Computed values

* neutral Cl atom interacting with a neutral Nb atom in vacuum, state: lowest found, ratio: interaction energy / unscreened nuclear repulsion energy: scalar-relativistic r2SCAN (remark: not checked against measurements) screening function (0.6 Å apart) 0.0444, screening function (0.7 Å apart) 0.0321, screening function (0.8 Å apart) 0.0234, screening function (0.9 Å apart) 0.0167, screening function (1 Å apart) 0.0118, screening function (1.1 Å apart) 0.00839